## MgNiVO(PO4)2 (Pnma)
r²SCAN+U results
net magnetic moment μ: 0.0 μB per atom

## BaMn2AsP (I4mm)
r2SCAN results
net magnetic moment μ: 0.0 μB per atom

## LuPu2O6 (Immm)
r²SCAN+U results
net magnetic moment μ: 0.8 μB per atom

## NiPd4In (C2/m)
r2SCAN results
net magnetic moment μ: 0.2 μB per atom

## LiFeN (Pnma)
r2SCAN results
net magnetic moment μ: 0.0 μB per atom

## Cs2VO(P2O7) (Pnma)
r²SCAN+U results
net magnetic moment μ: 0.1 μB per atom

## YPa4S5 (I4/m)
r2SCAN results
net magnetic moment μ: 0.1 μB per atom

## Ba2ScSnO6 (Fm-3m)
r2SCAN results
net magnetic moment μ: 0.1 μB per atom

## Fe4As3 (C2/m)
r2SCAN results
net magnetic moment μ: 0.0 μB per atom

## Hf2Co2Ir (P4/mbm)
r2SCAN results
net magnetic moment μ: 0.0 μB per atom

## Fe4Rh3Pt2 (C2/m)
r2SCAN results
net magnetic moment μ: 1.8 μB per atom

## C14H18CuN4O14 (P-1)
r²SCAN+rVV10 results
net magnetic moment μ: 0.0 μB per atom

## TlZnCrSe3 (P21/m)
r2SCAN results
net magnetic moment μ: 0.0 μB per atom

## V2Cr2Al (R-3m)
r2SCAN results
net magnetic moment μ: 0.0 μB per atom

## Rb2AgF5 (P4/mmm)
r2SCAN results
net magnetic moment μ: 0.0 μB per atom

## FrAm2Ta3O10 (P4/mmm)
r2SCAN results
net magnetic moment μ: 0.0 μB per atom

## AgFe2Cl8 (C2/m)
r²SCAN+U+rVV10 results
net magnetic moment μ: 0.0 μB per atom

## TiCr2B2 (I4/mmm)
r2SCAN results
net magnetic moment μ: 0.0 μB per atom

## Sc3PdGa (Cmcm)
r2SCAN results
net magnetic moment μ: 0.0 μB per atom

## BaFe2Al3 (Cmcm)
r2SCAN results
net magnetic moment μ: 0.0 μB per atom

## BaF3 (Pmmn)
r2SCAN results
net magnetic moment μ: 0.0 μB per atom

## Fe2(HPO3)3 (P6_3/m)
r²SCAN+U results
net magnetic moment μ: 0.0 μB per atom

## Cs2CoF4 (I4/mmm)
r²SCAN+U results
net magnetic moment μ: 0.0 μB per atom

## MgCoNi (Amm2)
r2SCAN results
net magnetic moment μ: 0.7 μB per atom

## Pa2Pu2S7 (Cm)
r2SCAN results
net magnetic moment μ: 1.1 μB per atom

## Cr2Rh5 (C2/c)
r2SCAN results
net magnetic moment μ: 0.0 μB per atom

## NaCoMnCl6 (C2/c)
r²SCAN+U results
net magnetic moment μ: 0.4 μB per atom

## BiCuIrO6 (Pc)
r²SCAN+U results
net magnetic moment μ: 0.0 μB per atom

## double perovskite La2CuIrO6 (P-1)
r²SCAN+U results
net magnetic moment μ: 0.2 μB per atom

## Co3Rh2Ir4 (C2/m)
r2SCAN results
net magnetic moment μ: 0.8 μB per atom

## RbNpWO6 (Imma)
r²SCAN+U results
net magnetic moment μ: 0.0 μB per atom

## AgPd4O8 (R-3m)
r2SCAN results
net magnetic moment μ: 0.1 μB per atom